Calculated properties

Formula & Symmetry & Case & Functional & Remark & Result \\
\hline
amorphous InGaZnO4 cooled from the melt at 270 K/ps & - & In atom (bonded to 5 O; 3.98 Å from the defect) at an O vacancy holding one H (charge +1; as H on metal; the missing O was bonded to 2 In and 1 Zn; nearest metals Zn at 1.9 Å, In at 2.1 Å, In at 2.3 Å, Ga at 3.2 Å and Ga at 3.3 Å) & LAK on r2SCAN geometries & such values missed their lab check, which had only other elements; a learned potential made the glass & ¹¹⁵In quadrupolar coupling constant C_Q 190 MHz \\
Ir single atom on defective free-standing 1H-WS2 monolayer with a seven-atom vacancy (1 W + its 6 S neighbours) & - & - & r2SCAN+rVV10 & not checked against measurements; the empty opening is metastable; the atom falls into the opening, which then holds it; leaving the opening costs more & penetration barrier through the sheet from the landing site 0.00 eV \\
Ge & Fd-3m & In on Ge's site at the intrinsic stacking fault on (111), charge -1 & HSE06 on r2SCAN geometries (VASP) & not checked against measurements & E_seg at the site nearest the fault plane, negative for binding -0.034 eV \\
amorphous In-Ga oxide (In:Ga = 1:2) & - & In atom (with a share of the trapped electrons; neighbours O at 2.20, 2.20, 2.22 and 2.40 Å; nearest metal Ga at 2.91 Å; 1.76 Å from the defect) at an O vacancy (charge 0; the missing O was bonded to 1 In and 3 Ga; nearest metals In at 1.8 Å, Ga at 1.9 Å, Ga at 2.3 Å, Ga at 2.3 Å and Ga at 3.2 Å) & r²SCAN & a learned potential made the glass & Δns in the atomic sphere relative to the same atom without the defect 0.18 \\
α-germanium monotelluride & R3m & As-for-Te substitution (As(Te)) & HSE & this method missed its lab check & q_max (stable charge states) 0.00 e; lowest stable charge state -1 e \\
gaseous SbF2Br & - & name: bromodifluoroantimony & ωB97M-V//ωB97X-D3(BJ) & not checked against measurements & IE_v 11.01 eV; adiabatic ionisation potential (AIP) 10.57 eV; vertical electron affinity EA_v 0.28 eV; adiabatic EA 1.57 eV; vertical detachment energy of the anion 3.40 eV \\
amorphous In-Ga-Zn oxide (In:Ga:Zn = 5:1:3) & - & O atom (bonded to 2 In and 2 Zn; 3.23 Å from the defect) at an O vacancy holding one H (charge +1; as H on metal; the missing O was bonded to 2 In and 1 Zn; nearest metals In at 2.1 Å, In at 2.1 Å, Zn at 2.2 Å, In at 3.2 Å and Zn at 3.2 Å) & HSE06 on r2SCAN geometries & such values missed their lab check; a learned potential made the glass & nuclear quadrupole coupling constant C_Q of ¹⁷O 5.59 MHz \\
a shorted capacitor of wurtzite Al0.67Sc0.33N (0001) between Zr-ended ZrN(111) electrodes & - & 8 cation planes thick, ordered alloy with zigzag chains of the rarer cation, rock-salt ZrN strained to fit the film, abrupt single-domain model, planes counted from the interface that the polarization points away from & r2SCAN+rVV10 & not checked against measurements & local density of states at the Fermi energy in cation plane 1 0.052 per eV per cation; local density of states at the Fermi energy in cation plane 2 0.0059 per eV per cation; local density of states at the Fermi energy in cation plane 3 0.0010 per eV per cation; local density of states at the Fermi energy in cation plane 4 0.00018 per eV per cation; local density of states at the Fermi energy in cation plane 5 0.00021 per eV per cation; local density of states at the Fermi energy in cation plane 6 0.0010 per eV per cation \\
Er-doped m-HfO2 (P21/c), 12.5 cat% Er, with 3.12% compensating O vacancies & - & no applied stress, one SQS realization with cell contents Hf28Er4O62 & GGA-PBEsol & not checked against measurements & orientationally averaged ε∞ 4.82 \\
dimerized Si(100) slab (2×1 reconstruction, one terminal H per dimer atom) & - & band of the rock of CH3 bonded to C (mixed with the C-C stretch of CH2 bonded to C and Si; wag of CH2 bonded to C and Si; the highest in wavenumber of 3 such; one mode per cell) at the reacting site after the step Si-H* + Si(nPr)Cl3 → Si-Si(nPr)Cl2* + HCl, 1.2 nm² surface cell & r2SCAN+rVV10 & the product may have lower forms & fraction of the band's vibrational character from the assigned motion 38 % \\
titanium aluminide (TiAl) & P4/mmm & diffusion of interstitial C & r2SCAN+rVV10 on rescaled r2SCAN geometries & not checked against measurements; run without spin, though r2SCAN would give the crystal moments; reaching this path from the most stable site may cost more & 3D migration energy barrier Em without zero-point correction 2.71 eV; energy barrier to diffusion in 3D with zero-point vibrational energy from r2SCAN 2.67 eV \\
Si-precovered (7.8 adatoms/nm²) mixed Ni/Si termination of NiSi(111) with one H adatom added & - & supercell area of 1.16 nm² & optB88-vdW//rev-vdW-DF2 & the same calculation in rev-vdW-DF2 missed its lab check on clean surfaces; the surface itself rearranges & formation energy referenced to gas-phase H2 -0.35 eV; adsorption energy penalty vs. the clean surface (positive = weaker binding) 0.27 eV \\
Cl adatom layer on the (321) face of molybdenum & - & supercell area of 1.11 nm² & optB88-vdW//rev-vdW-DF2 & a forced packing, past saturation & integral formation energy per adsorbate at 16.2 nm⁻², referred to gaseous Cl2 -1.64 eV \\
quartz (silicon dioxide) & P3_221 & interstitial Cu (Cu(i)), charge 0, spin 1/2, about C2 symmetry, nucleus: Cu with 2 O at 2.15 to 2.16 Å and 1 Si at 2.33 Å, part of the defect and with the most spin & DD-PBE0 on HSE06 geometries & not checked against measurements; this charge is never the stable one; the sign means little, as η is near 1 & e²Qq/h for ⁶³Cu 26.7 MHz \\
bare TiO2-terminated tetragonal SrTiO3(001) & - & etch step *Ti + *OH + HBr(g) → *Ti-Br + H2O(g) (HBr turning OH into H2O, with its Br going to Ti; once the site has reacted with 1 HBr), 1.21 nm² supercell & r2SCAN+rVV10 & the reference surface relaxed to a lower form & O-Ti interatomic distance at the saddle point, longer of two bonds the reaction breaks 2.27 angstrom; minimum possible magnitude of the TS imaginary frequency 125 cm-1 \\
surface reaction MoO2Cl2_ad → MoOCl2_ad + O_ad on Si-terminated MoSi2(112) (tetragonal phase) in the presence of 8.1 coadsorbed Cl per nm² & - & supercell area of 1.24 nm² & optB88-vdW//rev-vdW-DF2 & the same calculation in rev-vdW-DF2 missed its lab check on clean surfaces' barriers; the layer has a lower arrangement that the search missed; the surface itself rearranges; the layer rearranges into a higher form than its reference, and a lower one may exist; may include a further rebuilding of the surface & transition-state energy referenced to the vapour-phase reactant -0.74 eV; change in transition-state energy from the clean surface, with both energies relative to the gas 1.81 eV \\